DFT results

We ran RPBE//rev-vdW-DF2 on Ru(chd) adsorbed on Ru(10-15) precovered with 11.8 O per nm² (1.35 nm² cell, chd: 1,3-cyclohexadiene) (remark: the same calculation in rev-vdW-DF2 missed its lab check on clean surfaces; the layer rearranges into a higher form than its reference, and a lower one may exist; the search may have missed a lower arrangement of the layer; it binds differently on the clean surface) and found that its shift in adsorption energy vs. the clean surface (positive if weaker) is 1.71 eV.
When the loss of H from Ir(acac)(CO)₂* to give Ir(CH₃C(O)CC(CH₃)O)(CO)₂* and H* on Ir(111) precovered by NH at 5.6 per nm² (1.61 nm² cell, acac: acetylacetonate) is calculated with optB88-vdW//rev-vdW-DF2 (remark: the same calculation in rev-vdW-DF2 missed its lab check on clean surfaces' barriers; the layer has a lower arrangement that the search missed; the barrier may be far too high, as the path may not begin at the reactant's lowest pose; the layer rearranges into a higher form than its reference, and a lower one may exist; the search may have missed a lower arrangement of the layer; it binds differently on the clean surface), the change in apparent activation energy relative to the clean surface, both measured from the gas phase is 0.80 eV.